Calculated properties

Q: What does GAM give for monoclinic TiSe$_2$I$_2$ in C2/m, No. 12 (remark: doubtful: it includes the strain energy of another functional's geometry)?
A: The heat of formation is -0.5 eV/atom.